| Crystal | Functional | Remark | Formation energy (against CH4(g) and H2(g)) [eV] |
|---|---|---|---|
| CHC(C)C adsorbed on Ni(111) | optB88-vdW//rev-vdW-DF2 | the same calculation in rev-vdW-DF2 missed its lab check | 6.86 |